First-principles data

Q: What does HSE06 (relaxed in HSE06) give for an O vacancy in amorphous In-Ga-Mg oxide (In:Ga:Mg = 1:1:1) (mean over sites, Fermi level at the conduction band minimum, against ½O2) (remark: a learned potential made the glass; not checked against measurements)?
A: The E^f (q = +2) is 4.41 eV.

Task: estimate the HSE06 (relaxed in HSE06) result for interstitial H in amorphous In-W oxide (In:W = 14:1) (mean over sites, Fermi level at the conduction band minimum, against ½H2) (remark: a learned potential made the glass; not checked against measurements; single trapped electrons weren't searched, and may be lower in hybrids; some of its traps are shallow in r2SCAN, and may ionise in a larger cell).
Answer: E^f (q = -1) 0.64 eV

Task: estimate the r2SCAN+rVV10//rev-vdW-DF2 result for Rh(CH2CHCHCH)Cp adsorbed on Rh(100) (remark: the same calculation in rev-vdW-DF2 missed its lab check; an adsorbate's ring lies on the surface, and has nearly left its metal).
Answer: formation energy with Rh(s), CH<sub>4</sub>(g) and H<sub>2</sub>(g) as reference states 7.73 eV

Task: estimate the rev-vdW-DF2 result for AlCl2 on Al/Ir-terminated IrAl(110) in the presence of preadsorbed fluorine (11.7 × 10¹⁴ atoms/cm²) (supercell area of 1.02 nm²) (remark: this method missed its lab check on clean surfaces; the surface itself rearranges; an adsorbed state may be short-lived; the layer has a lower arrangement that the search missed; may include a further rebuilding of the surface).
Answer: formation energy with Al(s), HCl(g) and H<sub>2</sub>(g) as reference states -4.92 eV

Q: What does RPBE//rev-vdW-DF2 give for N(CH<sub>3</sub>)<sub>2</sub> on the Al/Rh-terminated (110) surface of RhAl at an initial Cl coverage of 4.0 atoms nm⁻² (periodic surface cell of 1.01 square nanometres) (remark: the same calculation in rev-vdW-DF2 missed its lab check on clean surfaces; the layer rearranges into a higher form than its reference, and a lower one may exist)?
A: The formation energy relative to CH<sub>4</sub>(g), NH<sub>3</sub>(g) and H<sub>2</sub>(g) is 2.70 eV and the adsorption energy penalty vs. the clean surface (positive = weaker binding) is 0.14 eV.

Q: What does HSE06 give for V_Ge near the SiO<sub>2</sub>/Si<sub>0.5</sub>Ge<sub>0.5</sub>(001) interface with Si<sub>0.5</sub>Ge<sub>0.5</sub> coherently strained to Si (d = 2.0 Å into Si<sub>0.5</sub>Ge<sub>0.5</sub>, interface 2, 1 Ge + 3 Si neighbours bonded to the site, E<sub>F</sub> at VBM of Si<sub>0.5</sub>Ge<sub>0.5</sub>, Ge reference) (remark: one site in one model; the defect moves or rebonds away from this site; its rebonding leaves an atom further out short of a bond; not converged with the cell's size; not checked against measurements)?
A: The defect formation energy E<sub>f</sub> for q = -3 is 4.69 eV.

Task: estimate the r2SCAN result for a near-interfacial V_Si center in a SiO<sub>2</sub>-on-Si(111) stack (0.7 Å into the Si from interface 2, at a site bonded to 1 O + 3 Si, Fermi level at the VBM of Si, against Si) (remark: one site in one model; a lower electronic state wasn't relaxed; a nearby site is lower; a lower state of another sort isn't counted; the defect moves or rebonds away from this site; not checked against measurements).
Answer: defect formation energy E<sub>f</sub> for q = +2 4.59 eV

Task: estimate the r2SCAN result for In on As's site near the interface of HfO2 on In-terminated InAs(001) (8.2 Å into the InAs from interface 1, the upper cation-terminated (001) face of InAs against HfO2, at a site bonded to 4 In, Fermi level at the VBM of InAs, against tetragonal In and grey As) (remark: one site in one model; not converged with the cell's size; not checked against measurements).
Answer: defect formation energy E<sub>f</sub> for q = +2 2.52 eV

Task: estimate the rev-vdW-DF2 result for Ir(hfac)(CO) adsorbed on Ir(100) (hfac: hexafluoroacetylacetonate) (remark: this method missed its lab check; a bond is so stretched that an adsorbate may be little more than its pieces).
Answer: ΔE<sub>f</sub> (vs. Ir(s), CH<sub>4</sub>(g), H<sub>2</sub>O(g), HF(g), H<sub>2</sub>(g)) 9.32 eV

Q: What does HISS give for a Si vacancy near the interface of SiO2 on Si0.75Ge0.25(001) strained to Si (5.0 Å into the Si0.75Ge0.25 from interface 1, at a site bonded to 1 Ge + 3 Si, Fermi level at the VBM of Si0.75Ge0.25, against Si) (remark: one site in one model; not checked against measurements)?
A: The defect formation energy E<sub>f</sub> for q = -2 is 5.55 eV.

Q: What does r2SCAN give for F_i in a-In-Ga-Zn-O (In:Ga:Zn = 4:1:1) (site where it relaxes to a fluoride ion in the -1 charge state, d(F–In) = 2.08, 2.16, 2.27 Å, E<sub>F</sub> = E<sub>C</sub>, μ_F = ½E(F<sub>2</sub>)) (remark: a learned potential made the glass; not checked against measurements; one site in one model)?
A: The E^f (q = -1) is -2.77 eV.

Q: What does HISS give for an Al vacancy near the interface of SiO2 on the polar faces of Al0.25Ga0.75N (3.1 Å into the Al0.25Ga0.75N from interface 1, the metal face, (0001), of Al0.25Ga0.75N against SiO2, at a site bonded to 4 N, Fermi level at the VBM of Al0.25Ga0.75N, against fcc Al) (remark: one site in one model; the defect moves or rebonds away from this site; not converged with the cell's size; an unsure charge correction; a hybrid's energy for a metal is a doubtful reference; not checked against measurements)?
A: The defect formation energy E<sub>f</sub> for q = +4 is 5.32 eV.

Task: estimate the RPBE//rev-vdW-DF2 result for CH<sub>3</sub>C(CH<sub>2</sub>)(CH<sub>3</sub>)N adsorbed on Si-terminated TaSi<sub>2</sub>(10-12) with 15.7 × 10¹⁴ atoms/cm² of predeposited Si (periodic surface cell of 1.53 square nanometres) (remark: the same calculation in rev-vdW-DF2 missed its lab check on clean surfaces; the layer rearranges into a lower form than its reference; the layer has a lower arrangement that the search missed; the layer is metastable).
Answer: formation energy relative to CH<sub>4</sub>(g), NH<sub>3</sub>(g) and H<sub>2</sub>(g) 3.18 eV

Q: What does optB88-vdW//rev-vdW-DF2 give for CH2OH adsorbed on Ru(0001) precovered with 5.9 Cl per nm² (1.02 nm² cell) (remark: the same calculation in rev-vdW-DF2 missed its lab check on clean surfaces)?
A: The formation energy relative to CH<sub>4</sub>(g), H<sub>2</sub>O(g) and H<sub>2</sub>(g) is 0.82 eV and the adsorption energy penalty vs. the clean surface (positive = weaker binding) is -0.01 eV.

Q: What does rev-vdW-DF2 give for SiCl<sub>3</sub> on the Ni-terminated (100) surface of δ-Ni<sub>2</sub>Si (axes b < a < c) bearing 1.9 PF<sub>3</sub> species per nm² (periodic surface cell of 1.05 square nanometres) (remark: this method missed its lab check on clean surfaces)?
A: The formation energy relative to HCl(g), SiH<sub>4</sub>(g) and H<sub>2</sub>(g) is -4.01 eV and the adsorption energy penalty vs. the clean surface (positive = weaker binding) is -0.05 eV.

Task: estimate the HSE06 result for vacant O site near the boundary between non-crystalline La<sub>2</sub>O<sub>3</sub> and non-crystalline HfO<sub>2</sub> (layer: amorphous La<sub>2</sub>O<sub>3</sub>, distance from interface 1: 1.2 Å, bonded atoms: 1 Hf + 3 La, Fermi level: VBM of a-La<sub>2</sub>O<sub>3</sub>, reference: O<sub>2</sub> molecules) (remark: one site in one model; not checked against measurements).
Answer: defect formation energy E<sub>f</sub> for q = +1 2.92 eV, defect formation energy E<sub>f</sub> for q = 0 6.54 eV, defect formation energy E<sub>f</sub> for q = -1 10.86 eV and defect formation energy E<sub>f</sub> for q = -2 15.42 eV

Task: estimate the rev-vdW-DF2 result for CH<sub>3</sub>C(C)NC(CH<sub>2</sub>)NC(CH<sub>2</sub>)CH<sub>2</sub> on η2-CuAl(001) with mixed Al/Cu termination (cell axes ordered b < c < a) (remark: this method missed its lab check).
Answer: formation energy relative to CH<sub>4</sub>(g), NH<sub>3</sub>(g) and H<sub>2</sub>(g) 8.61 eV

Task: estimate the r2SCAN+rVV10//rev-vdW-DF2 result for SiH2CH3 adsorbed on Ru/Si-terminated CsCl-type RuSi(110) precovered with 6.2 CO per nm² (periodic surface cell of 0.97 square nanometres) (remark: the same calculation in rev-vdW-DF2 missed its lab check on clean surfaces).
Answer: formation energy relative to CH<sub>4</sub>(g), SiH<sub>4</sub>(g) and H<sub>2</sub>(g) -1.09 eV and adsorption energy penalty vs. the clean surface (positive = weaker binding) 0.16 eV

Task: estimate the HSE06 result for interstitial O near the interface of SiO2 on 4H-SiC(11-20) (1.0 Å into the amorphous SiO2 from interface 2, bonded to 2 Si at charge +2, bonded to 2 Si at charge -2, Fermi level at the VBM of 4H-SiC, against O2 molecules) (remark: one site in one model; not checked against measurements).
Answer: defect formation energy E<sub>f</sub> for q = 0 -0.82 eV

Q: What does r2SCAN give for As-site O near the Al<sub>2</sub>O<sub>3</sub>/In<sub>0.5</sub>Ga<sub>0.5</sub>As(001) interface with arsenic-terminated In<sub>0.5</sub>Ga<sub>0.5</sub>As (7.3 Å into the In0.5Ga0.5As from interface 1, the upper As-terminated (001) face of In0.5Ga0.5As against Al2O3, at a site bonded to 2 Ga + 2 In, Fermi level at the VBM of In0.5Ga0.5As, against O2 molecules and grey As) (remark: one site in one model; not checked against measurements)?
A: The defect formation energy E<sub>f</sub> for q = +1 is -0.93 eV, the defect formation energy E<sub>f</sub> for q = 0 is -0.37 eV and the defect formation energy E<sub>f</sub> for q = -1 is -0.17 eV.

Q: What does HISS give for Al_Ga near the a-Al<sub>2</sub>O<sub>3</sub>/a-InGaZnO<sub>4</sub> interface (0.4 Å into the amorphous InGaZnO4 from interface 1, at a site bonded to 4 O, Fermi level at the VBM of amorphous InGaZnO4, against fcc Al and α-Ga) (remark: one site in one model; a hybrid's energy for a metal is a doubtful reference; not checked against measurements)?
A: The defect formation energy E<sub>f</sub> for q = 0 is -2.77 eV.

Q: What does rev-vdW-DF2 give for CH<sub>2</sub>CH on the Al-terminated (100) surface of NiAl (remark: this method missed its lab check)?
A: The E<sub>form</sub> using CH<sub>4</sub> gas and H<sub>2</sub> gas as references is 1.20 eV.

Q: What does HISS give for an In vacancy near the interface of pseudomorphic In0.5Ga0.5As on InP(001) (0.8 Å into the InP from interface 1, at a site bonded to 2 As + 2 P, Fermi level at the VBM of In0.5Ga0.5As, against tetragonal In) (remark: one site in one model; a hybrid's energy for a metal is a doubtful reference; not checked against measurements)?
A: The defect formation energy E<sub>f</sub> for q = -2 is 5.38 eV and the defect formation energy E<sub>f</sub> for q = -3 is 6.16 eV.

Task: estimate the RPBE//rev-vdW-DF2 result for atomic H adsorbed on Al-terminated γ-TiAl(110) precovered with 7.3 I per nm² (periodic surface cell of 1.37 square nanometres) (remark: the same calculation in rev-vdW-DF2 missed its lab check on clean surfaces; the surface itself rearranges; the layer rearranges into a lower form than its reference; an adsorbed state may be short-lived; the search may have missed a lower arrangement of the layer; may include a further rebuilding of the surface).
Answer: formation energy relative to H<sub>2</sub>(g) -0.72 eV and adsorption energy penalty vs. the clean surface (positive = weaker binding) -0.32 eV

Q: What does r2SCAN+rVV10//rev-vdW-DF2 give for SiH2Cl adsorbed on Co/Si-terminated CoSi(100) precovered with 1.3 iPr-amd per nm² (1.56 nm² cell, iPr-amd: N,N'-diisopropylacetamidinate) (remark: the same calculation in rev-vdW-DF2 missed its lab check on clean surfaces; the slab's lower magnetic state isn't used)?
A: The formation energy relative to SiH<sub>4</sub>(g), HCl(g) and H<sub>2</sub>(g) is -2.75 eV.

Q: What does RPBE//rev-vdW-DF2 give for Ni(CH2CHCH2)Cp adsorbed on Ni/Si-terminated NiSi(111) precovered with 3.5 CH3 per nm² (periodic surface cell of 1.16 square nanometres) (remark: the same calculation in rev-vdW-DF2 missed its lab check on clean surfaces)?
A: The E<sub>f</sub> vs. gas-phase Ni(CH2CHCH2)Cp is 0.59 eV and the adsorption energy penalty vs. the clean surface (positive = weaker binding) is 1.16 eV.

Task: estimate the optB88-vdW//rev-vdW-DF2 result for N adatom on Si-terminated NbSi<sub>2</sub>(10-12) at an N precoverage of 5.9 nm⁻² (periodic surface cell of 1.53 square nanometres) (remark: the same calculation in rev-vdW-DF2 missed its lab check on clean surfaces; the surface itself rearranges; the layer rearranges into a lower form than its reference).
Answer: E<sub>form</sub> using NH<sub>3</sub> gas and H<sub>2</sub> gas as references 0.02 eV and adsorption energy penalty vs. the clean surface (positive = weaker binding) 0.55 eV

Q: What does rev-vdW-DF2 give for the CCCCHCHCH ring adsorbed on Si/Ti-terminated Ti<sub>5</sub>Si<sub>3</sub>(0001) (remark: this method missed its lab check; the program warned about an electronic state)?
A: The E<sub>form</sub> using CH<sub>4</sub> gas and H<sub>2</sub> gas as references is 5.33 eV.

Q: What does HSE06 give for interstitial F near the interface of amorphous Al2O3 on amorphous InGaZn4O7 (3.7 Å into the amorphous Al2O3 from interface 1, bonded to 1 Al at charge +1, bonded to 2 Al at charge -1, Fermi level at the VBM of amorphous InGaZn4O7, against F2 molecules) (remark: one site in one model; not checked against measurements)?
A: The defect formation energy E<sub>f</sub> for q = 0 is -0.84 eV and the defect formation energy E<sub>f</sub> for q = -1 is -0.26 eV.

Q: What does RPBE//rev-vdW-DF2 give for SiHI<sub>2</sub> on amidinate-precovered (1.3 iPr-amd nm⁻²) Si-terminated CoSi<sub>2</sub>(111) (1.49 nm² cell, iPr-amd: N,N'-diisopropylacetamidinate) (remark: the same calculation in rev-vdW-DF2 missed its lab check on clean surfaces)?
A: The formation energy relative to HI(g), SiH<sub>4</sub>(g) and H<sub>2</sub>(g) is -0.59 eV.

Task: estimate the HISS result for near-interfacial nitrogen vacancy in the Si<sub>3</sub>N<sub>4</sub>/Si(111) system (d = 1.2 Å into a-Si<sub>3</sub>N<sub>4</sub> from interface 1, 3 Si nearest neighbors, E<sub>F</sub> − E<sub>V</sub>(Si) = 0, N<sub>2</sub>-molecule chemical potential) (remark: one site in one model; the defect moves or rebonds away from this site; not checked against measurements).
Answer: defect formation energy E<sub>f</sub> for q = +1 2.55 eV

Task: estimate the HISS result for an O vacancy near the interface of HfO<sub>2</sub>/SiO<sub>2</sub> on Si(001) (0.4 Å into the amorphous SiO2 from interface 3, the second interface of SiO2 with HfO2, at a site bonded to 2 Hf + 1 Si, Fermi level at the VBM of Si, against O2 molecules) (remark: one site in one model; not checked against measurements).
Answer: defect formation energy E<sub>f</sub> for q = +1 7.15 eV and defect formation energy E<sub>f</sub> for q = 0 5.89 eV